Calculated properties

| Crystal | Symmetry | Method | Result |
|---|---|---|---|
| H2Pt4Si | P4/mmm, #123 | GGA-PBEsol | phonon-limited resistivity at 300 K along the best direction 3.81 μΩ cm; ratio of the highest to the lowest resistivity by direction 1.62; phonon-limited resistivity at 77 K by Ziman's formula 0.63 μΩ cm; rise of the phonon-limited resistivity with temperature at 300 K 0.473 % per K; Drude lifetime of the electrons at 300 K 16.4 fs; plasma energy in PBEsol 7.64 eV |
| Pd5SiSn | P4/mmm, #123 | GGA-PBEsol | phonon-limited resistivity at 300 K along the best direction 10.18 μΩ cm; ratio of the highest to the lowest resistivity by direction 1.37; phonon-limited resistivity at 77 K by Ziman's formula 2.29 μΩ cm; rise of the phonon-limited resistivity with temperature at 300 K 0.36 % per K; Drude lifetime of the electrons at 300 K 35.5 fs; plasma energy in PBEsol 3.33 eV |
| AcCuSb2 | P4/nmm, #129 | r²SCAN | phonon-limited resistivity at 300 K along the best direction 44.97 μΩ cm; ratio of the highest to the lowest resistivity by direction 17.46; phonon-limited resistivity at 77 K by Ziman's formula in r2SCAN 15.19 μΩ cm; rise of the phonon-limited resistivity with temperature at 300 K in r2SCAN 0.34 % per K; Drude lifetime of the electrons at 300 K in r2SCAN 3.2 fs; plasma energy in r2SCAN 4.81 eV |
| BeNi2Zn | P4/mmm, #123 | GGA-PBEsol | phonon-limited resistivity at 300 K along the best direction 3.01 μΩ cm; ratio of the highest to the lowest resistivity by direction 1.77; phonon-limited resistivity at 77 K by Ziman's formula 0.49 μΩ cm; rise of the phonon-limited resistivity with temperature at 300 K 0.40 % per K; Drude lifetime of the electrons at 300 K 27.1 fs; plasma energy in PBEsol 6.53 eV |
| PPdRb | P4/nmm, #129 | r²SCAN | phonon-limited resistivity at 300 K along the best direction 51.15 μΩ cm; ratio of the highest to the lowest resistivity by direction 12.33; phonon-limited resistivity at 77 K by Ziman's formula in r2SCAN 15.78 μΩ cm; rise of the phonon-limited resistivity with temperature at 300 K in r2SCAN 0.346 % per K; Drude lifetime of the electrons at 300 K in r2SCAN 4.6 fs; plasma energy in r2SCAN 3.81 eV |
| CuLi2Si | F-43m, #216 | GGA-PBEsol | phonon-limited resistivity at 300 K along the best direction 6.43 μΩ cm; ratio of the highest to the lowest resistivity by direction 1.00; phonon-limited resistivity at 77 K by Ziman's formula 0.63 μΩ cm; rise of the phonon-limited resistivity with temperature at 300 K 0.41 % per K; Drude lifetime of the electrons at 300 K 15.4 fs; plasma energy in PBEsol 7.02 eV |
| ZrGa3 | I4/mmm | GGA-PBEsol | phonon-limited resistivity at 300 K along the best direction 12.85 μΩ cm; ratio of the highest to the lowest resistivity by direction 1.07; phonon-limited resistivity at 77 K by Ziman's formula 2.09 μΩ cm; rise of the phonon-limited resistivity with temperature at 300 K 0.36 % per K; Drude lifetime of the electrons at 300 K 14.5 fs; plasma energy in PBEsol 5.08 eV |
| Ba2N | R-3m, #166 | r²SCAN | phonon-limited resistivity at 300 K along the best direction 48.78 μΩ cm |